First-principles data

Calculations on Zn₂PbPSb (P4mm, #99) (at 1 GPa) with MACE-MPA-0 (machine-learned potential) yield a cell volume per atom of 25.3 Å3/atom.
With r2SCAN+D3(BJ)-ATM, we obtain for Ba2BiNbO6 (P4/mmm) (at 7.5 GPa) a cell volume per atom of 14.9 Å3/atom.